formula & system & method & remark & result \\
\hline
monoclinic gallium oxide & Li-on-Ga substitution (Li_Ga), charge -1, spin 1/2, on the Ga site with 4 O at a mean 1.84 Å, about Cs symmetry, nucleus: Ga with 6 O at 1.84 to 2.13 Å, 4.3 Å from the atom with the most spin, mean of 2 alike & DD-PBE0 on HSE06 geometries & the isotropic part lacks core polarization & Fermi contact term for ⁶⁹Ga -3.03 MHz; axial hyperfine coupling constant b of ⁶⁹Ga (with A∥ = a + 2b) 0.21 MHz \\
freestanding (001)-oriented HfO₂ thin film 6 cation layers thick, cut from the ferroelectric orthorhombic Pca2_1 phase & polar axis c, at -3% biaxial strain, with 1 × (OH⁻ added on the positive face and H⁺ added on the negative face) per 25 Å² cell & one-shot HSE06 on r²SCAN+rVV10 orbitals and geometries & not checked against measurements; rough, as the bare film leaves this phase & E(products) − E(reactants) per pair of charges put on the faces when the bare slab takes up H₂O 0.198 eV \\